Simulation summary

When Ga4 Pd4 Zr3 (space group Immm) is calculated with r2SCAN meta-GGA, the CIELAB lightness is 80, the a* coordinate in CIELAB color space is 0.00, the CIE b* is 5 and the C* (CIELAB color) is 5.